DFT results

Fe5Co2Ni in Cmm2; EAM (force field); incompressibility: 170 GPa